Simulation summary

* [Ir(C2H8N2)(H2O)4]³⁺(aq), octahedral, singlet, ligand bound by 2 amine N; ligand, in any protonation state: ethylenediamine: B3LYP-D4/C-PCM with 12 explicit outer waters mean bond length from Ir to the ligand's amine N 2.056 Å, mean bond length from Ir to water 2.100 Å, number of hydrogen bonds donated to the outer waters 11, number of hydrogen bonds accepted from the outer waters 2